{"formula": "amorphous InGaZnO4 of low density (5.53 g/cm³)", "case": "Zn atom (bonded to 4 O at 1.88 to 2.02 Å), defect-free, quenched sample 4", "xc": "DFT (r2SCAN)", "remark": "such values missed their lab check; a learned potential made the glass", "quadrupole coupling C_Q of ⁶⁷Zn [MHz]": -19.3, "field-gradient asymmetry η": 0.85}
{"formula": "amorphous SiO2 with 4.1 OH/nm²", "case": "reaction O-[C3H9Si]* + AlEt3 → O-AlEt2* + [C3H9Si]Et (AlEt3 = triethylaluminium) at a full inhibitor layer of (dimethylamino)trimethylsilane (bound by SiMe3(NMe2) + H* → SiC3H9* + C2H7N; 2.8 per nm²), A = 1.45 nm², P = 10 Pa", "xc": "transition-state theory on rev-vdW-DF2//r2SCAN+rVV10", "remark": "not checked against measurements; one patch of a glass that a learned potential made; the slab has a lower form; with estimated vibrations", "log10 of the net rate per site in s⁻¹, ignoring competing reactions (150 °C)": -20.1, "log10 of the net rate per site in s⁻¹, ignoring competing reactions (250 °C)": -17.0, "log10 of the net rate per site in s⁻¹, ignoring competing reactions (350 °C)": -14.8}
{"formula": "an isolated pair of neutral C and Se atoms", "case": "lowest electronic state found, relative to the separate atoms", "xc": "scalar-relativistic r2SCAN", "remark": "not checked against measurements", "interaction energy (0.4 Å apart) [eV]": 843.3, "interaction energy (0.45 Å apart) [eV]": 602.6, "interaction energy (0.5 Å apart) [eV]": 440.3, "interaction energy (0.6 Å apart) [eV]": 250.2, "interaction energy (0.7 Å apart) [eV]": 152.0, "interaction energy (0.8 Å apart) [eV]": 94.29}
{"formula": "Ir", "sg": "Fm-3m, No. 225", "case": "Ir-site Ru impurity at the 60° dislocation (b = 1/2⟨110⟩), slip vector 1/2⟨110⟩ on (111), line sense along ⟨110⟩, one defect per 8.1 Å of dislocation length", "xc": "DFT (PBEsol)", "remark": "the same calculation in r2SCAN missed its lab check in other metals", "binding energy to the dislocation (positive if they attract) [eV]": 0.08}
{"formula": "bare Ru(0001) slab", "case": "reaction MoO2Cl2 → MoO2Cl* + Cl* at a full inhibitor layer of pyridine (bound by pyridine → pyridine*; 2.5 per nm²), A = 1.57 nm², P = 10 Pa", "xc": "transition-state theory on r2SCAN+rVV10", "remark": "not checked against measurements; a lower path may exist; from a constrained structure, not a true saddle; the inhibitors move aside, over an unknown barrier; the top may be a constrained point on the way into the layer; with estimated vibrations", "log10 of the net rate per site in s⁻¹, ignoring competing reactions (250 °C)": -3.5, "log10 of the net rate per site in s⁻¹, ignoring competing reactions (400 °C)": 0.2, "log10 of the net rate per site in s⁻¹, ignoring competing reactions (550 °C)": 2.5}
{"formula": "aqueous-phase hydrolysis of the Si-Ge linkage by water in the SiH2(GeH3)-GeH3 cluster representing SiGe", "case": "3 additional explicit water molecules, pure water, associative mechanism", "xc": "r2SCAN-D4/SMD//B3LYP-D4", "remark": "this method missed its lab check; the change with temperature is unreliable; ωB97M-V's barriers for Ge and SiGe are far above those from measured etch rates", "log10 of the Eyring rate per bond in s⁻¹ (80 °C, in pure water)": -4.5, "log10 of the Eyring rate per bond in s⁻¹ (160 °C, in pure water)": -2.8}
{"formula": "OH-covered Cu2O(100) (5.6 bridging OH per nm²), a model for native Cu oxide", "case": "acetylacetone (enol) adsorbed, surface cell area 1.43 nm²", "xc": "r2SCAN+rVV10", "change in the cell's dipole moment on adsorption (positive if its positive end points outward) [e Å]": 0.41, "zero-point correction to the adsorption energy [eV]": 0.04, "harmonic entropy of adsorption (250 °C, 1 bar) [J/(mol K)]": -184}
{"formula": "bare RuAl(110)", "case": "Si atom (in SiH; bonded to H, and to 2 Ru of the surface) of reacted SiH2I2 (split into SiH (on Ru), H (on Ru), I (on Ru) and I (on Al and Ru)), coverage 1.00 per nm²", "xc": "r2SCAN+rVV10", "remark": "other products may be lower", "bond length Si-H [Å]": 1.49, "shortest bond length Si-Ru (to the surface) [Å]": 2.23, "longest bond length Si-Ru (to the surface) [Å]": 2.29, "height above the adsorbate-free surface's top heavy atom [Å]": 1.8}
{"formula": "monoclinic Ga2O3", "case": "V_Ga–Sn_Ga complex, -2 charge state, on the gallium site with 4 oxygen neighbors between 1.84 and 1.87 Å", "xc": "DFT (r2SCAN)", "remark": "such values missed their lab check", "initial-state O 1s binding-energy shift from the perfect crystal (mean over 2 atoms 2.0 Å from the defect's centre) [eV]": -0.85, "initial-state O 1s binding-energy shift from the perfect crystal (mean over 4 atoms 2.1 Å from the defect's centre) [eV]": -0.88, "initial-state O 1s binding-energy shift from the perfect crystal (mean over 2 atoms 3.8 Å from the defect's centre) [eV]": -1.97}
{"formula": "Si", "case": "Cd_Si, charge +1, spin 3/2, about Td symmetry, nucleus: Cd with 4 Si at 2.58 Å, part of the defect and with the most spin", "xc": "DD-PBE0 on HSE06 geometries", "net spin on the atom (in its Voronoi cell) [electrons]": 0.319}
{"formula": "gas-phase reaction Al(CH3CH(CH2)CH3)I2 → Al(CH3)I2 + CH3CHCH2", "xc": "PBE0-D3(BJ)", "magnitude of the transition state's imaginary frequency [cm-1]": 477, "C-C distance in the transition state (breaking bond) [Å]": 2.127, "Al-C distance in the transition state (breaking bond) [Å]": 1.984, "Al-C distance in the transition state (forming bond) [Å]": 2.105}
{"formula": "a-SiCN:H with 39 at.% H (modeled as Si36N22C28H54)", "case": "one NO molecule, lowest-energy interstitial site of one cell, centre 2.76 Å from the nearest pristine host atom, shortest contact with the host N···H 2.49 Å", "xc": "r2SCAN on r2SCAN+rVV10 geometries", "remark": "not checked against measurements; the glass is a bond-switching model; the search can miss sites where the gas takes an electron or reacts", "solution energy (from the free gas, negative if bound) [eV]": -0.19}
{"formula": "hydroxylated monoclinic ZrO2 (-111) slab, 4.5 bridging OH per nm²", "case": "etch step *Zr + *OH + HF(g) + HF(g) → *Zr-F + HF(g) + H2O(g) (HF turning OH into H2O, with a second HF as the proton's relay), 1.33 nm² supercell", "xc": "rev-vdW-DF2//r2SCAN+rVV10", "remark": "not checked against measurements; no saddle was found; the barrier from the intact adsorbed state is unknown", "overall barrier (largest rise from any state to a later one, desorption included) [eV]": 1.77}
{"formula": "gaseous Hf(NMe2)(OMe)", "case": "name: (dimethylamido)(methoxo)hafnium", "xc": "r2SCAN-D4//ωB97X-D3(BJ)", "remark": "not checked against measurements; more diffuse functions might bind the anion more", "adiabatic electron affinity [eV]": 0.38, "anion vertical detachment energy [eV]": 0.60}
{"formula": "amorphous In-Ga mixed oxide with a molar In-to-Ga ratio of 1:2", "case": "O atom (bonded to 3 Ga; 3.86 Å from the defect) (the lower in coupling of 2 such) at interstitial H (charge -1; as H on metal; nearest metals Ga at 1.5 Å, In at 3.0 Å, In at 3.0 Å, Ga at 3.1 Å and Ga at 3.2 Å)", "xc": "HSE06 on r2SCAN geometries", "remark": "such values missed their lab check; a learned potential made the glass; usually not the lowest form at this charge", "quadrupole coupling C_Q of ¹⁷O [MHz]": 3.76}
{"formula": "TiSi", "sg": "Pnma, No. 62", "case": "single Ti self-diffusion hop by the vacancy mechanism, migration path of 3.19 Å, initial-to-final site vector (-0.35, 0.5, 0.26) in crystal coordinates", "xc": "DFT (PBEsol)", "remark": "not checked against measurements", "energy barrier [eV]": 3.07}
{"formula": "4H-SiC", "case": "H_i–N_C complex, quasi-cubic C site, spin moment 0 μB in charge state +2 and 1 μB in charge state +1", "xc": "DFT (r2SCAN)", "remark": "it has rearranged away from the named sites; one charge is never the lowest (negative U); the pair isn't bound at some charges", "mass-weighted displacement ΔQ between the charge states (+2/+1) [amu^½ Å]": 1.77, "largest displacement of an atom between the charge states (+2/+1) [Å]": 1.26}
{"formula": "tin ad-atom on a free-standing single sheet of hexagonal BN", "xc": "rev-vdW-DF2", "remark": "the conduction band edge is a weakly bound state; such values missed their lab check", "transition level below conduction band (+2/+1) [eV]": 6.18, "transition level below conduction band (+1/0) [eV]": 3.69, "transition level below conduction band (0/-1) [eV]": 0.24}
{"formula": "Y-doped wurtzite Al0.75Sc0.25N with Y on 8.33% of cation sites", "case": "(0001) thin film, in-plane biaxial strain +2%, one Al32Sc12Y4N48 quasirandom supercell, homogeneous ferroelectric switching along the path through the planar h-BN-like configuration", "xc": "DFT (PBEsol)", "spontaneous polarization (half the charge switched along c) [μC/cm²]": 92.2}
{"formula": "clean (-111)-oriented slab of monoclinic HfO2", "case": "reaction Hf* + MoF6(g) → [1 Mo in Hf's place, with 2 F adsorbed]* + HfF4(g) at a top Hf atom (originally bonded to 6 O), 1.31 nm² supercell", "xc": "rev-vdW-DF2//r2SCAN+rVV10", "remark": "not checked against measurements", "reaction energy of the conversion [eV]": -2.10}
{"formula": "the aqueous cleavage of the In-O bond of InF2(H2O)-OIn(OH)2(H2O) (a cluster model of In2O3) by OH⁻", "case": "3 further explicit waters, etchant at 1 mol/L, hydrolysis", "xc": "ωB97M-V/SMD//B3LYP-D4", "remark": "this method missed its lab check; includes the metal's uptake of water; the metal may hold too few waters; forms with a further bridge, which can be much lower, were left out", "Gibbs energy of the reactant complex relative to the separated reactants (25 °C) [kJ/mol]": -97.4, "Gibbs energy of the transition state relative to the separated reactants (In-O breaks, 25 °C) [kJ/mol]": -53.2, "Gibbs energy of the product complex relative to the separated reactants (25 °C) [kJ/mol]": -61.1}
{"formula": "AlN(0001), with NH2 on three in four of the top Al atoms and NH3 on the rest", "case": "reaction Ru(acac)2(CO)2 → Ru(acac)2(CO)* + CO (Ru(acac)2(CO)2 = bis(acetylacetonato)dicarbonylruthenium), 1.00 nm² cell, gas at 10 Pa", "xc": "transition-state theory on HSE06-D3(BJ)//r2SCAN+rVV10", "remark": "r2SCAN+rVV10 missed its lab check on sticking probabilities; crowded by its periodic images; the polar slab has an unscreened field; with estimated vibrations", "log10 of the rate constant of the reaction from the adsorbed state in s⁻¹ (250 °C)": -7.2}
{"formula": "amorphous Al2O3 film on amorphous In3GaZn2O8", "case": "In atom (bonded to 6 O at 2.07 to 2.46 Å; 3.1 Å from the defect's centre; 1.4 Å into the amorphous In3GaZn2O8 from the interface) at interstitial H (charge +1; 1.2 Å into the amorphous Al2O3 from the interface) in a stack", "xc": "PBEsol ΔSCF on HSE06 geometries", "remark": "atoms' shifts narrowly missed their lab check; one small model of the interface; includes a wider rearrangement of the stack", "core-level In 3d binding-energy shift (relative to the mean line inside the amorphous In3GaZn2O8 without the defect) [eV]": 0.55, "initial-state part of the In 3d shift (relative to the mean line inside the amorphous In3GaZn2O8 without the defect) [eV]": 0.49, "final-state (screening) part of the In 3d shift (relative to the mean line inside the amorphous In3GaZn2O8 without the defect) [eV]": 0.06}
{"formula": "the reaction MoI4(g) + 4/3 NH3(g) → Mo(s) + 2/3 N2(g) + 4 HI(g)", "xc": "RPBE//rev-vdW-DF2", "remark": "this method missed its lab check, putting depositions too far uphill", "electronic reaction energy [eV]": 2.20, "reaction free energy with each gas at 1 bar (200 °C) [eV]": 0.33, "reaction free energy with each gas at 1 bar (300 °C) [eV]": 0.05, "reaction free energy with each gas at 1 bar (400 °C) [eV]": -0.24}
{"formula": "gas-phase dissociative electron attachment e⁻ + MeNH2 → CH3 + NH2⁻", "case": "parent molecule: methylamine", "xc": "B2GP-PLYP-D3(BJ)//ωB97X-D3(BJ)", "remark": "not checked against measurements", "thermochemical threshold energy at 0 K [eV]": 2.81}
{"formula": "otherwise hydrogen-terminated Si(110) surface", "case": "reaction SiHCl3(g) → SiHCl2* + Cl* (dissociative adsorption; SiHCl2 goes to the Ge atom and Cl to the Si atom) at two bonded surface atoms (bare Si and bare Ge), 1.25 nm² supercell", "xc": "transition-state theory on HSE06-D3(BJ)//r2SCAN+rVV10 with a CCSD(T) cluster correction", "remark": "r2SCAN+rVV10 missed its lab check on barriers", "log10 of the rate constant of crossing the barrier in s⁻¹ (from the adsorbed state, 800 °C)": 9.9, "log10 of the rate constant of crossing the barrier in s⁻¹ (from the adsorbed state, 1000 °C)": 10.1}
{"formula": "gas-phase reaction GeH3(OiPr) → GeH3(OH) + propene", "xc": "PBE0-D3(BJ)", "remark": "not checked against measurements", "activation enthalpy at 298 K (one step) [kJ/mol]": 247.7, "activation entropy at 298 K and 1 bar (one step) [J/(mol K)]": 9}
{"formula": "dissociative ionization of gaseous Ge(SH)3 by electron impact to give Ge(SH)2 + SH⁺ + 2 e⁻", "xc": "PBE0-D3(BJ)//ωB97X-D3(BJ)", "remark": "not checked against measurements", "thermochemical threshold energy at 0 K [eV]": 11.80}
{"formula": "reaction Ti(N(CH3)2)3Cp(g) + 2 SiH2I2(g) → TiSi2(s) + CpH(g) + 3 CH3NCH2(g) + H2(g) + 4 HI(g)", "xc": "ωB97M-V with measured sublimation enthalpies and rev-vdW-DF2's formation energy of the solid", "remark": "this method missed its lab check", "reaction enthalpy at 298 K [eV]": 5.36}
{"formula": "OSiO on Al/Ni-terminated NiAl(110)", "xc": "rev-vdW-DF2", "shortest bond from adsorbate O to surface Al [Å]": 1.87, "shortest bond from adsorbate Si to surface Ni [Å]": 2.28, "shortest bond from adsorbate Si to surface Al [Å]": 2.53, "O-Si bond length within the adsorbate [Å]": 1.61}
{"formula": "amorphous In-Zn mixed oxide with a molar In-to-Zn ratio of 2:1", "case": "O atom (bonded to 3 In and 1 Zn; 3.38 Å from the defect) at interstitial H (charge -1; as a hydroxyl; nearest metals In at 2.5 Å, Zn at 2.6 Å, In at 2.7 Å, In at 2.9 Å and In at 2.9 Å)", "xc": "DFT (r2SCAN)", "remark": "not checked against measurements; a learned potential made the glass; it may ionize in a larger cell; metals trap two of the electrons, and in HSE06 such forms are almost never as stable as charge +1; includes a lasting rearrangement of the glass; without the cell's charged background, about 0.2 eV higher per unit of positive charge; with the core hole its sign may differ", "initial-state O 1s binding-energy shift (relative to its element's mean in the defect-free film) [eV]": -0.25, "initial-state O 1s binding-energy shift (relative to the same atom without the defect) [eV]": -0.25}
{"formula": "amorphous InGaZnO_x (In/Ga/Zn molar ratio 1/3/2)", "case": "Ga atom (bonded to 4 O; 3.93 Å from the defect) at interstitial H (charge -1; as H on metal; nearest metals Zn at 1.8 Å, In at 1.8 Å, Ga at 2.6 Å, Zn at 2.9 Å and Zn at 3.0 Å)", "xc": "LAK on r2SCAN geometries", "remark": "such values missed their lab check; a learned potential made the glass; usually not the lowest form at this charge; the sign means little, as η is near 1", "quadrupole coupling C_Q of ⁷¹Ga [MHz]": 9.2}